compound & space group & case & functional & remark & result \\
\hline
solid Hf(C9H19O4Si2)2(OSiMe3)2 (C9H19O4Si2 has SMILES C[Si](C)(C)OC(=O)C=C([O-])O[Si](C)(C)C) & - & molecular crystal, space group C2/c, 2 formula units per primitive cell, hypothetical packing copied from the Zr analogue & rev-vdW-DF2 & this method missed its lab check on differences between like compounds; this functional's sublimation energies depend on the pseudopotentials & sublimation energy excluding zero-point and thermal contributions 167.7 kJ mol⁻¹; subl. enthalpy (298 K) 163.3 kJ mol⁻¹; negative of the intermolecular lattice energy 180.7 kJ mol⁻¹; molecular relaxation energy (gas-phase minimum minus isolated molecule at its crystal geometry) -13.0 kJ mol⁻¹ \\
CoSi2 & Fm-3m & brittle cleavage along a (111) sheet of Fe solutes occupying Co lattice sites, fluorite-type structure, 2.05 Fe per nm² or 1 per 4 primitive cells of the plane, neutral cell, cut between atomic planes 1.53 Å apart, with Si outermost on both sides & RPBE on rescaled r²SCAN geometries & not checked against measurements; may be of another magnetic state & change in relaxed cleavage energy per iron atom (energy of segregation from the crystal to the cleaved surface, negative means embrittlement) 0.01 eV; relative change in relaxed W_sep vs. the pure crystal 0.1 %; relaxed W_sep (total for the two surfaces) 2.63 J m⁻² \\
H-decorated O vacancy close to the interface of Al2O3 on Ge(001) & - & 0.4 Å into the amorphous Al2O3 from interface 1, the upper (001) face of Ge against Al2O3 & HISS & one site in one model; includes a wider rearrangement of the stack; its rebonding leaves an atom further out short of a bond; not checked against measurements & energy released on binding a free H atom, with the defect in charge state 0 both before and after 2.46 eV; E_bind (isolated H atom reference, EF = E_CBM(Ge), > 0 if bound) 3.14 eV \\
a regular Si-O bond near the interface of orthorhombic HfO2(100) on amorphous SiO2 & - & 0.6 Å into the amorphous SiO2 from interface 1, total charge 0, reaction: among the atoms of Si-O + H2O, a step that breaks Hf-O, Hf-O and O-H and forms Hf-O and O-H & r2SCAN & one path at one site in one model; a more direct path may be much lower; not checked against measurements & energy barrier from the initial state to the transition state 1.87 eV; activation energy for the reverse reaction, Ea,r 0.36 eV \\
monoclinic ZrO2 & P21/c & Se on O's site, charge +1, spin 1/2, on the O site with 3 Zr at a mean 2.09 Å, about C1 symmetry, nucleus: O with 3 Zr at 2.09 to 2.18 Å, 3.04 Å from the atom with the most spin & r²SCAN on HSE06 geometries & this charge is never the stable one & e²qQ/h for ¹⁷O 1.38 MHz; local spin population from Voronoi analysis 0.028 electrons \\
clean β-Ga2O3(010) & - & ligand transfer O* + Hacnac → O-H* + acnac* (acnac = 4-iminopent-2-en-2-olate), which hands acnac to a top Ga atom (originally bonded to 3 O), 1.37 nm² cell & rev-vdW-DF2//r²SCAN+rVV10 & not checked against measurements; the surface is metastable, as it has a lower form & adsorption energy E_ads prior to reaction, with negative values for exothermic adsorption -2.20 eV; ΔE from the separated reactants to the product -2.57 eV; reaction energy from the separated reactants to the product, in the surface's lowest form found -3.43 eV \\
NiF2(110) & - & reaction NiH* + F* + SiH4(g) → NiH2* + SiH3F(g) at a top Ni atom (originally bonded to 5 F), 1.20 nm² cell & r²SCAN+rVV10 & not checked against measurements & ΔE of ligand uptake 0.20 eV \\
aqueous cleavage of the B-O bond of [B(OH)F2-OSiH3]⁻ (a cluster model of borosilicate glass) by HF with H3O⁺ & - & 3 further explicit waters, etchant at 1 mol/L, its parts already together, dissociative path & DLPNO-CCSD(T)/CBS//B3LYP-D4 plus ωB97M-V/SMD solvation & this method missed its lab check & ΔG‡ at 25 °C (maximum rise in G from the reactants or any prior minimum) 50.9 kJ mol⁻¹; log10 k (Eyring, per bond, k in s⁻¹, 25 °C, 1 M preassociated etchant) 3.9 \\